| crystal | case | theory | remark | result |
|---|---|---|---|---|
| m-hafnium oxide | Ti(Hf)-N(i), M_tot = 0 μ_B at q = +3, M_tot = 1 μ_B at q = +2, metastable state at q = +3 | HSE06 hybrid DFT | - | mass-weighted displacement ΔQ between the charge states (+3/+2) 2.55 amu^½ Å; largest displacement of an atom between the charge states (+3/+2) 0.14 Å |
| amorphous Ga-Zn-O with Ga:Zn = 2:1 | Ga atom (bonded to 4 O; 3.53 Å from the defect) at an O vacancy holding one H (charge -1; as H on metal; the missing O was bonded to 3 Ga; nearest metals Ga at 1.5 Å, Ga at 2.0 Å, Zn at 2.7 Å, Ga at 2.8 Å and Zn at 3.4 Å) | LAK on r2SCAN geometries | such values missed their lab check; a learned potential made the glass; metals trap two of the electrons | quadrupole coupling C_Q of ⁷¹Ga 22.2 MHz |
| one Pt adatom at the A step of Ru(0001), the step with a square microfacet | - | DFT (PBEsol) | the same calculation in r2SCAN+rVV10 missed its lab check on metal adatoms | adsorption energy at the step's foot, from the free atom (negative if bound) -7.005 eV |
| (101) surface of α-cristobalite SiO2 bearing 2.4 trimethylsiloxy and 2.4 OH groups per square nanometer | C atom (in a molecule with no bond to the surface; bonded to 2 H, N and C) of intact adsorbed BuNH2, areal coverage of 0.61 per square nanometer | PBEsol ΔSCF on r2SCAN+rVV10 geometries | not checked against measurements; one of several forms of this termination | core-level C 1s binding-energy shift (relative to C bonded to 2 H, N and C in gaseous BuNH2) -0.80 eV |